According to DFT (r2SCAN), Y2RuAl in P4/mmm has an ε1 at 633 nm of 1.3 and an optical dielectric constant (imaginary part, 633 nm) of 21.